Computed values

ordered In0.75Ga0.25P0.25As0.5Sb0.25 in Pm
functional: MACE-MPA-0 (machine-learned potential)
bulk modulus B0: 53 GPa

ordered K0.5Li0.5TaO3 in C2, neutral vacancy on the Ta sublattice (site 2 of 2), 30-atom cell
functional: WC
net spin magnetization integrated over the cell: 1 μB
largest local spin magnetic moment μ_spin: 0.348 μB

ordered Mg0.25Cd0.75S0.5Se0.5(0 1 0) surface in Cm, 10.5 Å film
functional: GGA-PBEsol
IP: 6.0 eV

TiMo(1 0 0) surface in Cmmm, 9.5 Å film
functional: SevenNet-l3i5 (machine-learned potential)
surface energy σ: 2.1 J/m^2

Hg2SSe in P63mc, (10-10) surface, 3.8 Å film
functional: LDA
surface energy σ: 0.4 J/m^2

zinc-blende Si0.5Ge0.5(1 1 0) surface in F-43m, 9.8 Å film, hydrogen-capped
functional: r2SCAN+rVV10
CBM depth below vacuum: 3.4 eV

ZrW3Te8 in Pm
functional: rVV10
density of states within about 0.4 eV of the Fermi energy: 0.478 states/eV per atom

Pb5S3Se2 in Imm2, (100) surface, 4.3 Å film
functional: GGA-PBE
average distance from each atom to its closest neighbor: 2.755 angstrom
distance between the top and bottom atomic planes of the slab: 2.033 angstrom
smallest interatomic separation: 2.726 angstrom